{"formula": "Rh(111) slab, initially bare, with O surface coverage of 16.1 atoms per square nanometre", "case": "removal of one surface atom as Rh(g), 0.75 nm² cell", "xc": "rev-vdW-DF2//r²SCAN+rVV10", "remark": "not checked against measurements; an upper bound; its electronic state is in doubt; r2SCAN+rVV10's magnetism here may be an artefact", "removal energy of the most easily removed site found, with surface species providing any ligands [eV]": 7.07}
{"formula": "clean m-HfO2(001)", "case": "N atom (in C3H10NSi; bonded to H and Si, and to 2 Hf of the surface) of reacted SiMe3(NHSiMe3) (split into C3H10NSi (on Hf) and C3H9Si (on O)), coverage 0.95 per nm²", "xc": "PBEsol ΔSCF on r²SCAN+rVV10 geometries", "remark": "its lab check passed, but had no case like this; the surface is metastable, as it has a lower form; other products may be lower", "binding energy E_b of the nitrogen 1s level with respect to the vacuum level of the surface without adsorbates (calibrated to one measured line) [eV]": 402.86}
{"formula": "amorphous indium gallium zinc oxide with an atomic ratio of In:Ga:Zn = 3:1:1", "case": "In atom (bonded to 5 O; 3.59 Å from the defect) at interstitial H (charge -1; as H on metal; nearest metals In at 1.9 Å, In at 1.9 Å, Ga at 3.2 Å, Ga at 3.3 Å and Ga at 3.3 Å)", "xc": "LAK on r²SCAN geometries", "remark": "such values missed their lab check, which had only other elements; a learned potential made the glass; usually not the lowest form at this charge; the sign means little, as η is near 1", "¹¹⁵In NQCC (C_Q) [MHz]": 263}
{"formula": "wurtzite InN", "case": "substitutional As on the N site (As_N), neutral", "xc": "r²SCAN", "on-site IFC of As (softest axis) [eV/Å²]": 14.4, "on-site IFC of As (intermediate axis) [eV/Å²]": 14.5, "on-site force constant of As along the stiffest direction [eV/Å²]": 14.5}
{"formula": "β-Si3N4(0001) surface with 6.0 NH2 and 6.0 NH groups per nm²", "case": "O atom (in C2CoNO3; bonded to C; one of 2 alike) of the adsorbed product of the step Co(CO)3(NO) → Co(CO)2(NO)* + CO, coverage 0.67 per nm²", "xc": "r²SCAN on r²SCAN+rVV10 geometries", "remark": "the product may have lower forms; less sure, as electrons probably drifted into a level that the hole pulls down", "Bader charge on O in the core-hole state, including the charge of the hole [e]": -0.69, "adsorbate Bader electron gain in the core-hole state (overstates charge transfer)": 0.17}
{"formula": "O2 on the Al/Ru-terminated (110) surface of RuAl", "xc": "rev-vdW-DF2", "remark": "some starts fell apart, so it may be short-lived", "smallest bond length between O of the adsorbate and Ru of the surface [Å]": 1.94, "length of the O–O bond in the adsorbed state [Å]": 1.40}
{"formula": "GdScO3 (perovskite)", "case": "(110) film at +2% biaxial strain, space group Pnma, pseudocubic axes a ≤ b", "xc": "r²SCAN+rVV10", "remark": "this method missed its lab check; r2SCAN+rVV10 missed a lab check of how strain shifts anatase's soft mode", "soft-mode frequency ω_s in the a direction [cm-1]": 173, "soft-mode frequency (E ∥ b) [cm-1]": 173, "ω_soft (E ∥ c) [cm-1]": 132, "soft-mode fraction of the ionic dielectric constant along a": 0.27, "relative weight of the soft mode in the phonon part of the permittivity (E ∥ b)": 0.27, "c-axis soft-mode contribution normalized to the c-axis ionic dielectric constant": 0.58}
{"formula": "amorphous indium gallium zinc oxide with an atomic ratio of In:Ga:Zn = 2:1:3", "case": "O atom (bonded to 1 Ga and 2 Zn at 1.80 to 1.92 Å), defect-free, quenched sample 7", "xc": "HSE06 on r²SCAN geometries", "remark": "such values missed their lab check; a learned potential made the glass", "¹⁷O NMR quadrupolar coupling parameter C_Q [MHz]": 5.37}
{"formula": "wurtzite AlN with 16.7% Fe on the cation sublattice", "case": "stress-free, one quasi-random Al40Fe8N48 cell, lowest unconstrained path found for polarization reversal in 48 formula units", "xc": "r²SCAN", "remark": "not checked against measurements; an electronic state is unsure", "polarisation switching barrier [meV per formula unit]": 83.0}
{"formula": "2H-AlN", "case": "Ca–vacancy complex (Ca_Al–V_N), charge -2, atom: Ca with 4 N at 2.22 to 2.96 Å and 1 Al at 2.82 Å, part of the defect", "xc": "HSE06 ΔSCF on r²SCAN geometries", "remark": "such values missed their lab check, which had only other elements", "Ca 2p core-level shift with respect to Ca_Al in the -1 charge state [eV]": -1.20}
{"formula": "zinc-blende CdS", "sg": "F-43m, no. 216", "case": "substitutional Br on the S site (Br_S), with the pure elements as reservoirs", "xc": "HSE06", "remark": "not checked against measurements", "defect formation energy E^f for a mid-gap Fermi level [eV]": -0.48, "stable charge state q at midgap E_F [e]": 1, "E_form at the VBM (q = +1) [eV]": -1.53}
{"formula": "clean (110) surface of copper", "case": "Co atom (in C6H5CoO; bonded to 6 C, and to 4 Cu of the surface) of the adsorbed product of the step CoCp(CO)2 → Co(C5H5)(CO)* + CO*, coverage 0.93 per nm²", "xc": "PBEsol ΔSCF on r²SCAN+rVV10 geometries", "remark": "not checked against measurements; the product may have lower forms; less sure for a transition metal in a compound", "core-level Co 2p3/2 binding-energy shift (relative to Co bonded to 7 C in gaseous CoCp(CO)2, after adding the adsorbate-free surface's work function) [eV]": -3.39}